formula  system  theory  shortest O-Mo distance (adsorbate O, surface Mo) [Å]
O* on Mo(110) with 7.1 pre-adsorbed CO* per nm²  in-plane cell area 1.12 nm²  rev-vdW-DF2  2.03